DFT results

r2SCAN gives the cesium barium telluride Cs₂Ba₂Te₃ (#199) a density of 4.90 g/cc, an energy relative to competing phases of 72 meV per atom and a cohesive energy of 3.42 eV per atom.

r2SCAN predicts that intermetallic AcPt₂Sn₂ (#139) has a density of 12.02 g/cc, a cohesive energy of 5.21 eV per atom and a N(E_F) of 0.412 per eV per atom.

r2SCAN gives the scandium silicide Sc₃Si₅ (#189) a density of 3.42 g/cc, an energy relative to competing phases of 26 meV per atom, a cohesive energy of 5.05 eV per atom and a N(E_F) of 0.40 per eV per atom.

r²SCAN+rVV10 gives the thorium zirconium antimonide ThZrSb (#139) a density of 9.18 g/cc, an energy relative to competing phases of -48 meV per atom, a cohesive energy of 5.84 eV per atom and a N(E_F) of 0.72 per eV per atom.